Simulation summary

r2SCAN with spin–orbit coupling gives RhNbSi in #62 (remark: The undoped crystal's own electrons and holes change the coefficient by 10 μV/K or more up to 10²¹ per cm³ at 300 K, up to 10²¹ at 600 K and up to 10²¹ at 900 K, and the second set's often at heavier doping and lower temperature too. Those values hang on the overlap, and on giving electrons and holes the same relaxation time. HSE06 gives these bands no gap) a ni(300 K) of 5.8e+20 cm^-3, a ni(600 K) of 7.2e+20 cm^-3 and a ni(900 K) of 9.9e+20 cm^-3. DFT-r2SCAN predicts that Pd4Mo in #87 has an intraband plasma frequency Ωp of 4.1 eV, a root mean square electron velocity on the Fermi surface of 0.31 ×10⁶ m/s, a total density of states at EF (spin up + spin down) of 1.00 per eV per atom, an electron-phonon interaction constant λel-ph of 0.37, a transport electron-phonon coupling constant of 0.39 and an energy below which phonons contribute 50% of the transport coupling constant λtr of 18 meV. r2SCAN with spin–orbit coupling predicts that negative charge carriers (e⁻) in Bi3SbO7 in #2 has a 600 K Seebeck coefficient when doped to 1e+18 carriers per cubic centimeter of -650 μV/K, a 600 K Seebeck coefficient when doped to 1e+19 carriers per cubic centimeter of -452 μV/K, a 600 K Seebeck coefficient when doped to 1e+20 carriers per cubic centimeter of -258 μV/K and a 600 K Seebeck coefficient when doped to 1e+21 carriers per cubic centimeter of -89 μV/K. DFT-r2SCAN gives O3-NaScO2 in R-3m (at 600 K) a third-order force as a percentage of the second-order force for classical thermal displacements of 22, a percent 4-phonon contribution to τ⁻¹ of heat-carrying phonons of 16 and a wave-like tunneling share of κL in percent of 7. DFT-r2SCAN predicts that KNO2 in Cm has an elastic constant C44 of 7.9 GPa, an elastic constant C55 of 11.2 GPa, an elastic constant C66 of 2.8 GPa, an elastic constant C15 of 8.6 GPa, an elastic constant C25 of -5.5 GPa and an elastic constant C35 of 0.7 GPa. HSE06 with spin–orbit coupling predicts that holes in the valence band of TiAg2BaSe3S in #1 has a 900 K Seebeck coefficient when doped to 1e+18 carriers per cubic centimeter of 535 μV/K, a 900 K Seebeck coefficient when doped to 1e+19 carriers per cubic centimeter of 339 μV/K and a 900 K Seebeck coefficient when doped to 1e+20 carriers per cubic centimeter of 159 μV/K. DFT-r2SCAN predicts that Ca2SiF8 in #12 (evaluated at temperature T = 600 K) has a third-order force as a percentage of the second-order force for classical thermal displacements of 21, a percent 4-phonon contribution to τ⁻¹ of heat-carrying phonons of 24 and a wave-like tunneling share of κL in percent of 26. DFT-r2SCAN gives calcium zinc oxysulfide in #186 an rms displacement of S along c at 298 K of 0.099 angstrom and an rms displacement of S perpendicular to c at 298 K of 0.085 angstrom. DFT-r2SCAN predicts that Cu2BaO2 in #141 has an optical dielectric constant of 5.54, an ionic part of the relative permittivity of 9.15, an index of refraction of 2.35, a double refraction of 0.034, a sub-bandgap reflectance of 0.163 and an electronic polarizability of 11.8 Å³ per formula unit. DFT-r2SCAN predicts that Ag3In2P3O12 in #15 has a specific heat cv at 298 K of 0.421 J/g·K. DFT-r2SCAN predicts that TlCsO2 in #166 has a first-neighbor distance r(Tl–O) of 2.35 angstrom and a first-neighbor distance r(Cs–O) of 3.01 angstrom. PBEsol with spin–orbit coupling predicts that L12 Pb3La has an electron-phonon interaction constant λel-ph of 0.84, a relative contribution of the three lowest phonon branches to λ of 33 %, a superconducting Tc of 3.4 K, an anisotropic Tc of 3.5 K, a McMillan Tc of 3.5 K and a Tc (Allen-Dynes) of 3.7 K. As measured, it has a superconducting temperature of 4.07 K (L1_2). DFT-r2SCAN predicts that Li2ZnSiO4 in Pmn21 (at 300 K) has a phonon thermal conductivity of 15 W/m-K, a lattice contribution to thermal conductivity in the isotopically pure limit of 16 W/m-K, a lattice thermal conductivity of a polycrystal with 100 nm grains of 7.6 W/m-K, a lattice contribution to the thermal diffusivity of 5.5 mm²/s, a volumetric heat capacity at constant volume of 2.79 MJ/(m³ K) and a specific-heat-weighted anharmonic phonon linewidth in percent of frequency of 1.1. HSE06 with spin–orbit coupling predicts that negative charge carriers (e⁻) in MgP2 in #64 has a 300 K Seebeck coefficient when doped to 1e+18 carriers per cubic centimeter of -291 μV/K, a 300 K Seebeck coefficient when doped to 1e+19 carriers per cubic centimeter of -121 μV/K and a 300 K Seebeck coefficient when doped to 1e+20 carriers per cubic centimeter of -52 μV/K. DFT-r2SCAN gives Ca6GeO8 in #225 a max. polar LO freq. of 597 cm-1. DFT-r2SCAN predicts that Ga3Ba3N5 in #15 has a vibrational frequency with the highest IR intensity of 428 cm-1, a maximum IR mode intensity of 2737 km/mol, a sum of infrared (IR) band intensities of 10882 km/mol and a max. polar LO freq. of 682 cm-1. DFT-r2SCAN gives Pb8ZnB6O18 in #148 a mean force-constant self-term for Pb of 122 N/m, a mean force-constant self-term for Zn of 113 N/m, a mean force-constant self-term for B of 583 N/m and a mean force-constant self-term for O of 279 N/m. DFT-r2SCAN gives the O 1s core level of BiGd6O12 in #148 (reference: IrO2, in space group 136) an EB referred to the Fermi level of 527.15 eV, a XPS binding energy shift of -2.85 eV, an initial-state component of the XPS chemical shift of -3.38 eV and a final-state contribution to the CLS of 0.54 eV. DFT-r2SCAN gives Al3BC3 in #185 (evaluated at temperature T = 600 K) a median mean free path of heat carriers of 110 nm, a median heat-carrier speed of 5.6 km s⁻¹ and a median lifetime of heat-carrying phonons of 19 ps. DFT-r2SCAN predicts that dibismuth tricarbonate in #199 has an optical dielectric constant of 3.36, an index of refraction of 1.83, a double refraction of 0.000, a sub-bandgap reflectance of 0.086, an electronic polarizability of 21.9 Å³ per formula unit and a max. polar LO freq. of 1526 cm-1. DFT-r2SCAN predicts that GaPtCuO4 in #74 has a copper phonon band centre of 115 cm-1, a platinum phonon band centre of 198 cm-1, a gallium phonon band centre of 232 cm-1 and an oxygen phonon band centre of 477 cm-1. r2SCAN+rVV10 and r2SCAN predicts that Li2B2O4(OH)4 in P21/c has a Fröhlich coupling constant α for electrons of 3.11, an electron polaron stabilization energy of 278 meV, an electron polaron mass of 2.8 m0 and an effective LO phonon energy ħω_LO of 85 meV. DFT-r2SCAN predicts that Mn2SrS4 in #43 has a phonon contribution to the Helmholtz free energy (T = 50 K) of 37 meV per atom, a phonon contribution to the Helmholtz free energy (T = 100 K) of 34 meV per atom, a phonon contribution to the Helmholtz free energy (T = 200 K) of 17 meV per atom, a phonon contribution to the Helmholtz free energy (T = 298 K) of -10 meV per atom, a phonon contribution to the Helmholtz free energy (T = 600 K) of -134 meV per atom and a phonon contribution to the Helmholtz free energy (T = 1000 K) of -357 meV per atom. DFT-r2SCAN gives magnesium thioindate in #227 an average linear thermal expansion coefficient at 300 K of 8.6 ×10⁻⁶ K⁻¹, a mean αL (300–1000 K) of 9.4 ×10⁻⁶ K⁻¹, a coefficient of thermal expansion at 300 K in the full quasiharmonic approximation of 8.9 ×10⁻⁶ K⁻¹, a Grüneisen parameter γ at 300 K of 1.10, a (∂P/∂T)_V at 300 K of 1.8 MPa/K and a zero-point lattice expansion ΔV/V of 0.52 % of volume.